Simulation summary

Formula	Symmetry	System	Theory	Theoretical band gap E$_g$ [eV]	lab value
Al$_2$CuNi	P4/mmm	-	PW91	0.0	-
AgNaCl$_2$	P4/mmm	SL with (m, n) = (1, 1)	r²SCAN	1.9	-
ordered Mg$_{0.5}$Zn$_{0.5}$S$_{0.75}$Se$_{0.25}$	Cm	SL with (m, n) = (4, 4)	r²SCAN	2.9	-
perovskite CdCsF3	-	-	PBEsol	3.2	-
FeMnB2	Pmn21	-	PBEsol	0.0	-
Sc$_2$GaN$_3$	P$\bar{3}$m1	-	HSE06	1.9	-
GaSe	-	sheet, two monolayers stacked with a 180° twist, selenium over hollow sites	r2SCAN+D3(BJ)	2.0	-
2H delafossite InCuO$_2$	-	-	r2SCAN+D3(BJ)	0.5	-
WS2	-	sheet, two layers, parallel, S over W	HSE06@PBE	1.9	-
SnIn	P4/mmm	SL with (m, n) = (1, 1)	PBE	0.0	SnIn (phase not stated): band gap 0 eV (a metal, no gap)
InMnNi$_2$	Fm$\bar{3}$m	-	PBEsol	0.0	-
ordered Sn$_{0.75}$Ge$_{0.25}$	P$\bar{4}$m2	-	LDA	0.0	-
LaScTa2O8	Cm	-	HSE06+D3(BJ)-ATM	5.0	-
SrPbPI	-	sheet	PBE	1.2	-
GeSb$_2$Se$_4$	-	sheet	HSE06	0.3	-
ordered Zn$_{0.5}$Cd$_{0.5}$Te	P3m1	SL with (m, n) = (1, 1)	HSE06@PBE	1.3	-
ordered Hf$_{0.25}$Ti$_{0.25}$Zr$_{0.5}$N	Pmm2	SL with (m, n) = (1, 1)	PBE	0.0	-
Sb$_2$Se$_3$	-	sheet, two monolayers in the same orientation, selenium above antimony	revPBE+D3(BJ)	0.4	-
ordered Ba$_{0.5}$Sr$_{0.5}$TiO$_3$	Pmma	SL with (m, n) = (2, 2)	r²SCAN	2.2	Ba0.5Sr0.5TiO3 (alloy, Pm-3m): optical gap 3.05 eV (film, spin-coated at 5500 rpm on Si(100), annealed 850 C, reflectance Tauc plot)
ordered Cd$_{0.5}$Hg$_{0.5}$Se$_{0.25}$S$_{0.25}$Te$_{0.5}$	Pmm2	SL with (m, n) = (1, 1)	PBE	0.0	-
ordered GaSe$_{0.5}$S$_{0.5}$	-	sheet, two monolayers in the same orientation, sulfur above selenium	HSE06@PBE	2.7	-
In$_2$CuNaI$_8$	P3m1	SL with (m, n) = (1, 1)	HSEsol	0.0	-
HfZrGeSiO8	P2	2 + 2 superlattice	HSE06@PBE	6.3	-
ordered Zn$_2$PI$_{0.5}$Br$_{0.5}$	P3m1	SL with (m, n) = (1, 1)	TPSS	0.3	-